First-principles data

| Compound | System | Theory | Remark | Binding energy E_b of the titanium 2p3/2 level with respect to the Fermi energy after calibration to one experimental line [eV] |
|---|---|---|---|---|
| pristine TiN(100) | surface Ti atom (bonded to 5 N, and to O of the adsorbate; 0.1 Å below the adsorbate-free surface's top heavy atom; one of 4 alike) beside intact adsorbed W(CO)6, coverage 0.86 × 10¹⁴ cm⁻² | RPBE ΔSCF on r²SCAN+rVV10 geometries | its lab check passed, but had no case like this; its calibration, in a metal, may not carry over | 454.93 |
| bare C54-phase TiSi2(001) | surface Ti atom (bonded to 5 Si, and to Cl of the adsorbate; 0.1 Å above the adsorbate-free surface's top heavy atom) beside adsorbed atomic Cl, coverage 0.64 × 10¹⁴ cm⁻² | RPBE ΔSCF on r²SCAN+rVV10 geometries | its lab check passed, but had no case like this; the thin slab distorts; the surface is metastable, as it has a lower form; includes a rearrangement of the slab; its calibration, in a metal, may not carry over; a bond of the surface opens | 454.12 |